r2SCAN+D3 predicts that brucite MgO2H2 (P-3m1, #164) has a computed direct band gap of 5.35 eV.
Measurements on Ni2P (P-62m) find a formation enthalpy of -184.9 kJ/mol, or -0.6388 eV/atom (hexagonal, 298 K). LDA gives hexagonal Ni2P an enthalpy of formation of -0.59 eV/atom.